Calculated properties

compound & space group & case & theory & remark & result \\
\hline
Al5 Au1 Ni2 & P2 & - & PBEsol & - & density of states within about 0.2 eV of the Fermi level 0.314 states/eV per atom \\
F4 K1 La1 & P4/mmm & - & WC & - & formation energy -3.71 eV/atom \\
Hf6GaSi & P-6m2 & - & PET-OMAD-S (machine-learned potential) & - & shear modulus (Hill average) 33.48 GPa; Young's modulus (Hill average) 91.56 GPa; elastic constant C11 151.1 GPa; elastic constant C12 120.4 GPa; elastic constant C13 76.49 GPa; elastic constant C33 186.7 GPa \\
Cu1 S6 Y3 & P$\bar{1}$ & - & MACE-MPA-0 (machine-learned potential) & - & volume 22.5 Å³/atom \\
Au1 Ba2 Br1 Se2 & R$\bar{3}$m & - & SCAN & - & mean electron effective mass 0.61 m_e \\
Mo3Ir2Cu3 & R32 & - & MACE-MPA-0 (machine-learned potential) & without LO-TO splitting & highest zone-center phonon frequency 279 cm-1 \\
Al1 Ga1 P1 Sb1 & P3m1 & - & r²SCAN & - & volume 24.7 Å³/atom \\
ZrVMo2N4 & P3m1 & - & rSCAN & - & density of states within about 0.2 eV of the Fermi level 0.461 states/eV per atom \\
Pd1 Pt5 S12 & C2/m & - & rev-vdW-DF2 & - & mean electron effective mass 0.29 m_e \\
Al4 As6 B3 Sb1 & Imm2 & - & HSE06 & - & computed smallest direct gap 0.694 eV \\
ZrPt2SSe5 & Cm & - & rev-vdW-DF2 & - & volume 22.2 Å³/atom \\
Mo1 Ta2 Ti1 & P4$_{2}$/mmc & - & EAM (force field) & - & bulk modulus 175 GPa \\
Pb1 S3 Te2 Zn4 & I4/mmm & at the lattice parameters of PbCd$_{4}$S$_{3}$Te$_{2}$ & r²SCAN & - & mean distance to the nearest neighbour 2.530 Å \\
Rh3 Sb1 Zn2 & P$\bar{3}$m1 & uniaxial strain ε = -2.4% along [11$\bar{2}$0] & LAK & - & density of states within about 0.2 eV of the Fermi level 0.349 states/eV per atom \\
Ca2 Ir1 O4 & Cmce & at 8 GPa & BLYP & - & density of states within about 0.4 eV of the Fermi level 0.486 states/eV per atom \\
Ti3Ru & Fm-3m & - & WC & - & density of states within about 0.2 eV of the Fermi level 1.445 states/eV per atom; mean Fermi velocity 2.948 10⁵ m/s; spin polarisation near the Fermi level -13.41 %; largest spin moment on one atom 0.895 μB \\